Calculated properties

- glassy Ta0.5Bi0.25Nb0.25O2.25: r2SCAN+rVV10 (remark: a learned potential made the glass) density 7.051 g/cm³, Young's modulus 73.1 GPa, mean coordination of the cations 5.76, mean bond length 2.059 Å, formation energy -2.67 eV/atom
- glassy B26Co28Fe29P17: DFT (r2SCAN) (remark: a learned potential made the glass) density 6.883 g/cm³, mean coordination 10.9, mean bond length 2.352 Å, formation energy -0.0925 eV/atom
- glassy Ti0.8Bi0.2O1.9: r2SCAN+rVV10 (remark: a learned potential made the glass) density 5.168 g/cm³, Young's modulus 109 GPa, mean coordination of the cations 5.78, mean bond length 2.036 Å, formation energy -2.97 eV/atom
- glassy Si0.82Al0.18OxNy (N/(N+O) = 0.82): DFT (r2SCAN) (remark: a learned potential made the glass) static dielectric constant 8.67
- glassy Hf0.5Nb0.37Ta0.13O2.25: DFT (r2SCAN) (remark: a learned potential made the glass) static dielectric constant 18.4
- amorphous Si50Al29Y21 oxynitride with 12% N: r2SCAN+rVV10 (remark: a learned potential made the glass) density 3.266 g/cm³, Young's modulus 108 GPa, mean coordination of the cations 4.62, mean bond length 1.887 Å, formation energy -2.97 eV/atom
- amorphous Si75Y25 oxynitride with 25% N: r2SCAN with HSE06's shift (remark: a learned potential made the glass) computed Tauc gap 5.06 eV, refractive index at 633 nm 1.767
- glassy Ge47Se53: r2SCAN with HSE06's shift (remark: a learned potential made the glass) refractive index at 1550 nm 3.315
- glassy As18Ge17Se32Te33: r2SCAN+rVV10 (remark: a learned potential made the glass) density 4.829 g/cm³, Young's modulus 16.8 GPa, mean coordination 2.53, mean bond length 2.524 Å, formation energy -0.0284 eV/atom
- amorphous Sb50Te50: r2SCAN with HSE06's shift (remark: a learned potential made the glass; this method failed a lab check: Tauc gap, between like materials) computed Tauc gap 0.591 eV
- glassy Se94Si6: r2SCAN+rVV10 (remark: a learned potential made the glass) density 4.059 g/cm³, Young's modulus 12.2 GPa, mean coordination 2.11, mean bond length 2.343 Å, formation energy 0.00618 eV/atom
- glassy Sb0.4Te0.1S0.5: DFT (r2SCAN) (remark: a learned potential made the glass) static dielectric constant 27.0
- glassy Hf0.83Lu0.17O1.915: r2SCAN with HSE06's shift (remark: a learned potential made the glass) computed Tauc gap 5.47 eV, refractive index at 633 nm 2.060
- amorphous Ge29As24Se47: r2SCAN+D3 (remark: a learned potential made the glass) formation energy -0.0828 eV/atom
- amorphous As50Sb18Te32: r2SCAN with HSE06's shift (remark: a learned potential made the glass) refractive index at 1550 nm 4.977
- amorphous Al40.5Mg30Si21.5Y8 oxide: DFT (r2SCAN) (remark: a learned potential made the glass) formation energy -3.082 eV/atom